Simulation summary

1. InGaZnO4 (amorphous, low density, 5.24 g/cm³), O atom (neighbours Ga at 1.89 Å (which has 4 O), Ga at 2.00 Å (3 O), In at 2.16 Å (5 O); 2.86 Å from the defect) at an O vacancy (charge 0; the missing O was bonded to 1 Ga and 2 Zn; nearest metals Ga at 1.4 Å, Zn at 1.6 Å, Zn at 2.4 Å, Zn at 3.2 Å and In at 3.5 Å), 1 eV broadening, energy scale calibrated to ZnO's measured peak: r2SCAN with half a core hole (remark: such values missed their lab check; a learned potential made the glass) O K-edge absorption threshold (taken at a cross-section of 0.25 Mb) 531.70 eV, O K-edge XAS intensity-weighted average energy (IWAE, 528–548 eV) 538.40 eV, energy of the 1st of 3 peaks in the oxygen K-edge X-ray absorption spectrum 534.0 eV, O K-edge photoabsorption peak location (no. 2 of 3) 536.2 eV, O K-edge XANES peak position (peak 3 of 3) 538.7 eV